{"compound": "tetragonal ordered CdSn0.5Si0.5As2", "space_group": "I-4", "method": "r2SCAN", "remark": "doubtful: two programs disagree under PBEsol", "CdSiAs2–CdSnAs2 mixing energy (I-42d endmembers as reference) [meV atom⁻¹]": 2.732}